Computed values

thermal ALD of HfSi on Si-terminated HfSi(210) (axes b < c < a) from HfCpCl3, then SiHCl3, then H2, doses: 10 Pa for 2 s then 100 Pa for 10 s then 100 Pa for 10 s, with 5 s purges; a mean-field microkinetic model on r2SCAN+rVV10//rev-vdW-DF2 (worse than guessing on published processes) (remark: this model missed its lab check; the model has no sink for the precursor's carbon, so any that stays limits growth; some by-products' volatility is assumed; no growth of HfSi, with solid C favoured; that may be false, as this functional puts deposition too far uphill; not yet steady); net Hf atom uptake per ALD cycle at 200 °C 0.00 atoms/nm²; net Si atom uptake per ALD cycle at 200 °C 0.083 atoms/nm²